DFT results

- V_O in an Mo(110)/m-HfO2(010)/Mo(110) stack, distance to the outermost electrode plane 6.2 Å, interface 1, in HfO2 (monoclinic), coordination 3 Hf, sheet density 9.4×10¹³ cm⁻²: LAK (remark: one site in one model; only metastable here; another charge is nearly as low) formal charge state of the defect at the electrode's E_F 1 e, number of electrons transferred from the defect to the electrode (Bader) 0.25